formation of H2SO4 and SiH(SiH3)2(OSiH3) from S(O)2(OH)(OOH) and SiH(SiH3)3 in aqueous solution, 1 mol dm⁻³ in pure water, undissociated forms, no explicit solvent / ωB97M-V/C-PCM//B3LYP-D4 (remark: checked against only a few measurements) / Gibbs energy of reaction at 25 °C -501.2 kJ/mol
the reaction O2* → 2 O* on Si-terminated IrSi(011) (axes b < a < c) / rev-vdW-DF2 (remark: this method missed its lab check; it probably has a faster way to split) / activation barrier from the adsorbed reactant 0.01 eV / energy of the transition state relative to the gas-phase reactant -2.22 eV
In-Zn-O in the amorphous phase (In:Zn at. ratio 1:2), O atom (neighbours Zn at 1.99 Å (which has 4 O), Zn at 2.02 Å (4 O), Zn at 2.07 Å (4 O), In at 2.25 Å (5 O); 3.0 Å from the defect) at an O vacancy (charge +1; the missing O was bonded to 2 In and 1 Zn; nearest metals Zn at 1.7 Å, In at 1.8 Å, In at 2.3 Å, In at 3.3 Å and Zn at 3.6 Å) / HSE06 on r2SCAN geometries (remark: not checked against measurements; a learned potential made the glass; this form is never the stable one in HSE06) / isotropic ¹⁷O hyperfine coupling -40.8 MHz / principal ¹⁷O hyperfine value (smallest in size) -25.3 MHz / principal ¹⁷O hyperfine value (middle in size) -25.4 MHz / principal ¹⁷O hyperfine value (largest in size) -71.7 MHz
sapphire (Al2O3), Pd dopant on an Al site, M_tot = 1 μ_B at q = -2, M_tot = 0 μ_B at q = -3 / DD-r2SCAN (remark: such values missed their lab check) / relaxation energy (charge -2, from the geometry of charge -3) 1.58 eV / Huang Rhys factor (charge -2, from the geometry of charge -3) 61 / effective phonon energy (charge -2, along the -2/-3 configuration coordinate) 21 meV / relaxation energy (charge -3, from the geometry of charge -2) 1.76 eV / Huang Rhys factor (charge -3, from the geometry of charge -2) 76 / effective phonon energy (charge -3, along the -2/-3 configuration coordinate) 19 meV
Σ3 (110) twist grain boundary in rock-salt TiC / RPBE (remark: not checked against measurements) / work of separation 3.07 J/m²
Sn atom at an interstitial site inside a suspended 1T-SnSe2 monolayer / hybrid DFT (HSE06) (remark: depends on the cell's size; the same atoms are lower as another defect; not checked against measurements) / binding energy of the free neutral atom to the sheet (positive if bound) 2.06 eV
reaction ScCp3* → Sc(cyclo[CCHCHCHCH])Cp2* + H* on Al/Sc-terminated Al3Sc(111) / RPBE//rev-vdW-DF2 (remark: this method puts whole depositions too far uphill; the surface itself rearranges) / reaction energy (each species adsorbed separately) -0.02 eV
HCHO adsorbed on Ru(0001) precovered with 1.9 (EtCp) per nm², 1.59 nm² cell / rev-vdW-DF2 (remark: this method missed its lab check on clean surfaces) / adsorption energy (negative if bound) -1.31 eV
Si-terminated bare CoSi2(111) surface (outermost trilayer Si-Co-Si), C atom (in C2F3O; bonded to 3 F and C) of reacted CF3COOH (split into OH (on Co and Si) and C2F3O (on Co and Si)), adsorbed at an areal density of 0.91/nm² / r2SCAN+rVV10 (remark: other products may be lower) / shortest bond length C-F 1.33 Å / longest bond length C-F 1.34 Å / bond length C-C 1.54 Å / height above the adsorbate-free surface's top heavy atom 2.6 Å
Cl loss from TiCl3* to give TiCl2* and Cl* on Si-terminated C49-TiSi2(021) (a axis shortest, b axis longest) / optB88-vdW//rev-vdW-DF2 (remark: this method puts whole depositions too far uphill; the surface itself rearranges) / reaction energy (each species adsorbed separately) -0.02 eV
aqueous reaction between the HF2⁻ anion and SiCl(OH)2-Cl that breaks the Si–Cl bond, 3 extra explicit H2O, [etchant] = 1 M, associative pathway / r2SCAN-D4/SMD//B3LYP-D4 (remark: this method missed its lab check) / Gibbs energy barrier at 25 °C (largest rise from the reactants or any minimum reached first) 32.4 kJ/mol / log10 of the Eyring rate per bond in s⁻¹ (25 °C, 1 mol/L of etchant) 7.1
In-Ga-O in the amorphous phase (In:Ga at. ratio 1:1), Ga atom (neighbours O at 1.84, 1.84 and 1.87 Å; H at 1.55 Å; nearest metal Ga at 3.11 Å; 1.55 Å from the defect) at interstitial H (charge -1; as H on metal; nearest metals Ga at 1.5 Å, In at 1.9 Å, In at 3.1 Å, Ga at 3.2 Å and Ga at 3.2 Å) / LAK ΔSCF on r2SCAN geometries (remark: not checked against measurements; a learned potential made the glass; usually not the lowest form at this charge; without the cell's charged background, about 0.2 eV higher per unit of positive charge) / core-level Ga 2p binding-energy shift (relative to its element's mean in the defect-free film) -0.26 eV
bulk crystalline ScF3 (space group Pm-3m), etch reaction ScF3(s) + 2 H(Me2amd)(g) → ScF(Me2amd)2(g) + 2 HF(g) (Me2amd = N,N'-dimethylacetamidinate) / HSE06-D3(BJ)//r2SCAN+rVV10 (remark: only r2SCAN+rVV10 has a lab check's verdict) / overall reaction energy per atom removed 3.97 eV
water-solvated [NiCl3(H2O)3] complex, octahedral, S = 1/2 / ωB97M-V/SMD//B3LYP-D4 with no outer waters (remark: spin-contaminated) / lowest Wiberg bond order from Ni to Cl 0.41 / highest Wiberg bond order from Ni to Cl 0.51 / lowest Wiberg bond order from Ni to water 0.16 / highest Wiberg bond order from Ni to water 0.20
a-InGaZnO (In:Ga:Zn = 3:1:1), O atom (bonded to 2 In and 1 Zn at 1.91 to 2.11 Å), undefected host, quenched structure no. 1 / DFT (r2SCAN) (remark: such values missed their lab check; a learned potential made the glass) / quadrupole coupling C_Q of ¹⁷O 5.00 MHz / field-gradient asymmetry η 0.47
a-SiO2 (4.1 OH/nm²), hexamethyldisilazane adsorbed, A = 1.45 nm² per cell / HSE06-D3(BJ)//r2SCAN+rVV10 (remark: not checked against measurements; one patch of a glass that a learned potential made; the reference surface relaxed to a lower form; the slab has a lower form) / molecular adsorption energy (negative if bound) -1.26 eV